* hexagonal BiSnPt2 (P-6m2, hexagonal): DFT-PBEsol E_f -0.4 eV/atom
* Ga4TeSe2S (P2/m): r2SCAN+D3(BJ) E_f -0.6 eV/atom
* Mn3Al10 (P63/mmc): DFT (r2SCAN) (remark: doubtful) E_f -0.2 eV/atom
* LaRhGe (C2/m): optPBE-vdW (remark: doubtful: it includes the strain energy of another functional's geometry) E_f -0.9 eV/atom
* orthorhombic ordered In0.6Ga0.4As0.2Sb0.8 (Imm2, orthorhombic): DFT-PBEsol E_f -0.1 eV/atom
* orthorhombic Al5AuPtLa (Imm2, orthorhombic): DFT (r2SCAN) E_f -0.8 eV/atom
* monoclinic Al2O3 (C2/c, monoclinic): optPBE-vdW (remark: doubtful: it includes the strain energy of another functional's geometry) E_f -3.2 eV/atom; vs experiment: Al2O3 (phase not stated): formation enthalpy -1669.8 kJ/mol (298 K)
* Li4Zn2SiGeS8 (C2): DFT-PBEsol E_f -1.0 eV/atom